DFT results

At the r2SCAN+rVV10 level, Na2Yb3 [P-3m1] (no spin) shows a ΔEf of 0.06 eV per atom.
At the DFT-r2SCAN level, Pt2B [Pnnm] shows a ΔEf of -0.28 eV per atom.